Computed values

[r2SCAN meta-GGA] WTeSe (P-3m1), temperature: 900, carriers: electrons, doping: 19: mobility of electrons at 900 K by AMSET along the second-best axis = 70 cm²/(V s), share of polar phonons in the pure crystal's scattering of electrons at 900 K = 58 %, rate at which polar phonons scatter electrons in the pure crystal at 900 K = 18.0 per ps, mobility with 10¹⁹ electrons per cm³ at 900 K by AMSET = 35 cm²/(V s), conductivity with 10¹⁹ electrons per cm³ at 900 K by AMSET = 57 S/cm, electrons' deformation potential = 2.0 eV